DFT results

formula & symmetry & method & cell volume per atom [Å^3/atom] \\
\hline
tantalum tin sulfide (TaSnS$_4$) & #11 & r2SCAN+rVV10 & 21 \\